DFT results

hydroxylated m-HfO2(-111) with terminal and bridging OH coverages of 2.3 and 2.3 nm⁻², C atom (in C8H8O2Ru; bonded to 2 H and 2 C; one of 2 alike) of the adsorbed product of the step Ru(chd)(CO)3 → Ru(chd)(CO)2* + CO (chd = 1,3-cyclohexadiene), adsorbate coverage of 0.76 per nm² by r2SCAN ΔSCF on r2SCAN+rVV10 geometries (remark: its lab check passed, but had no case like this; the product may have lower forms) => C 1s binding energy (referenced to the vacuum level of the adsorbate-free surface, calibrated to one measured line) 289.73 eV
clean Si(100)-p(2×2) surface with asymmetric dimers, C atom (bonded to 3 H and C; one of 2 alike) of intact adsorbed SiH3(NEt2), adsorbate coverage of 0.85 per nm² by HSE06 ΔSCF on r2SCAN+rVV10 geometries (remark: its lab check passed, but had no case like this; at best metastable, as a reacted form is lower) => C 1s binding energy (referenced to the vacuum level of the adsorbate-free surface, calibrated to one measured line) 290.16 eV
clean (010)-oriented NiSi surface (Pnma convention, b shorter than a and c), C atom (in CH3Ga; bonded to 3 H and Ga) of reacted GaMe3 (split into CH3Ga (on Ni and Si) and 2 × CH3 (on Si)), adsorbate coverage of 0.89 per nm² by PBEsol ΔSCF on r2SCAN+rVV10 geometries (remark: its lab check passed, but had no case like this; the thin slab distorts; the surface is metastable, as it has a lower form; other products may be lower) => carbon 1s electron binding energy below the Fermi level after calibration against a single experimental peak 283.62 eV
a-SiO2 functionalized with OH at 4.1 groups/nm², C atom (in C4H8O; bonded to 2 H and 2 C; C-C 1.51 to 1.52 Å) of reacted butanal (inserted into a surface Si-O bond), adsorbate coverage of 0.69 per nm² by HSE06 ΔSCF on r2SCAN+rVV10 geometries (remark: its lab check passed, but had no case like this; one small patch, and a learned potential made the glass; the surface is metastable, as it has a lower form; other products may be lower) => C 1s binding energy (referenced to the vacuum level of the adsorbate-free surface, calibrated to one measured line) 290.52 eV
bare RuAl (110) substrate, C atom (in C14H17Ru; bonded to 3 C and Ru; one of 2 alike) of reacted Ru(EtCp)2 (split into C14H17Ru (on Al and Ru) and H (on Ru)), adsorbate coverage of 1.00 per nm² by RPBE ΔSCF on r2SCAN+rVV10 geometries (remark: its lab check passed, but had no case like this; other products may be lower) => carbon 1s electron binding energy below the Fermi level after calibration against a single experimental peak 284.67 eV
bare β-Ga2O3 (010) surface, C atom (in C3H9Si; bonded to 3 H and Si; one of 3 alike) of the adsorbed product of the step SiMe3(NMe2) → SiMe3* + NMe2*, adsorbate coverage of 0.73 per nm² by HSE06 ΔSCF on r2SCAN+rVV10 geometries (remark: its lab check passed, but had no case like this; the surface is metastable, as it has a lower form; the product may have lower forms) => C 1s binding energy (referenced to the vacuum level of the adsorbate-free surface, calibrated to one measured line) 289.97 eV
gaseous imidazole, C atom (bonded to H, C and N; the higher in binding energy of 2 such), isolated molecule by HSE06 ΔSCF on r2SCAN+rVV10 geometries => C 1s core ionization energy (vacuum-level reference, calibrated using one measured peak) 291.32 eV, XPS chemical shift of C 1s vs. C bonded to 4 H in CH4(g) 0.48 eV
a-Al2O3 functionalized with OH at 7.2 groups/nm², C atom (bonded to 2 H, C and Si) of intact adsorbed Si(nPr)Cl3, adsorbate coverage of 0.90 per nm² by PBEsol ΔSCF on r2SCAN+rVV10 geometries (remark: its lab check passed, but had no case like this; one small patch, and a learned potential made the glass; the surface is metastable, as it has a lower form; at best metastable, as a reacted form is lower; a bond of the surface opens) => C 1s binding energy (referenced to the vacuum level of the adsorbate-free surface, calibrated to one measured line) 289.33 eV
bare NiAl (110) substrate, C atom (bonded to 3 H and N; C-N 1.44 Å) of intact adsorbed Al(NMe2)3, adsorbate coverage of 1.08 per nm² by PBEsol ΔSCF on r2SCAN+rVV10 geometries (remark: its lab check passed, but had no case like this; the hole is probably overscreened in this small cell) => carbon 1s electron binding energy below the Fermi level after calibration against a single experimental peak 285.01 eV
(110) surface of molybdenum with a 2×1 superstructure of oxygen in threefold hollows at half-monolayer coverage, C atom (bonded to O and W; one of 5 alike) of intact adsorbed W(CO)6, adsorbate coverage of 0.89 per nm² by PBEsol ΔSCF on r2SCAN+rVV10 geometries (remark: its lab check passed, but had no case like this; at best metastable, as a reacted form is lower; a charge-transfer final state, so the main line may lie higher) => carbon 1s electron binding energy below the Fermi level after calibration against a single experimental peak 285.88 eV
clean, distorted cubic TaN(100) surface, C atom (in C4F2; bonded to 2 C, and to Ta of the surface) of reacted hexafluorobutadiene (split into C4F2 (on N and Ta) and 4 × F (on Ta)), adsorbate coverage of 0.65 per nm² by RPBE ΔSCF on r2SCAN+rVV10 geometries (remark: its lab check passed, but had no case like this; the thin slab distorts; the surface is metastable, as it has a lower form; the slab is probably too thin, so it may be 0.4 eV off; other products may be lower) => carbon 1s electron binding energy below the Fermi level after calibration against a single experimental peak 283.13 eV
a-InGaZnO4 functionalized with OH at 6.9 groups/nm², C atom (in CH4GaO; bonded to 3 H and Ga) of the adsorbed product of the step O-GaMe2* + H2O → O-GaMe(OH)* + CH4 (earlier: GaMe3 binds at O-H and loses Me as CH4), adsorbate coverage of 0.86 per nm² by HSE06 ΔSCF on r2SCAN+rVV10 geometries (remark: its lab check passed, but had no case like this; one small patch, and a learned potential made the glass; the surface is metastable, as it has a lower form; the product may have lower forms) => C 1s binding energy (referenced to the vacuum level of the adsorbate-free surface, calibrated to one measured line) 289.52 eV
TiSi2(001) (Strukturbericht C54, clean surface), C atom (bonded to 3 H and Pt, and to Ti of the surface) of intact adsorbed Pt(MeCp)Me3, adsorbate coverage of 0.64 per nm² by r2SCAN ΔSCF on r2SCAN+rVV10 geometries (remark: its lab check passed, but had no case like this; the thin slab distorts; the surface is metastable, as it has a lower form; partly dissociated, with a bond stretched by over 18%; at best metastable, as a reacted form is lower) => carbon 1s electron binding energy below the Fermi level after calibration against a single experimental peak 284.38 eV
Ru(0001) (clean surface), C atom (in CH2; bonded to 2 H, and to 3 Ru of the surface) of the adsorbed product of the step Me* → CH2* + H* (earlier: Me is adsorbed alone), adsorbate coverage of 0.99 per nm² by r2SCAN ΔSCF on r2SCAN+rVV10 geometries (remark: the product may have lower forms) => carbon 1s electron binding energy below the Fermi level after calibration against a single experimental peak 283.51 eV
Si0.5Ge0.5(100) passivated with OH on the Si end and H on the Ge end of every dimer, switching sides from one dimer to the next in the row, C atom (in CO2; bonded to 2 O, and to Ge of the surface) of reacted CO2 (inserted into a surface Ge-Si bond), adsorbate coverage of 0.82 per nm² by PBEsol ΔSCF on r2SCAN+rVV10 geometries (remark: one random arrangement of the alloy; other products may be lower; less sure, as electrons probably drifted into a level that the hole pulls down) => C 1s binding energy (referenced to the vacuum level of the adsorbate-free surface, calibrated to one measured line) 291.88 eV
Ir(111) (clean surface), C atom (in C14H17Ru; bonded to 3 C and Ru; one of 2 alike) of the adsorbed product of the step Ru(EtCp)2 → C14H17Ru* + H* (Ru(EtCp)2 dissociates at a C-H bond of an ethyl's CH3), adsorbate coverage of 0.98 per nm² by r2SCAN ΔSCF on r2SCAN+rVV10 geometries (remark: its lab check passed, but had no case like this; the product may have lower forms) => carbon 1s electron binding energy below the Fermi level after calibration against a single experimental peak 284.47 eV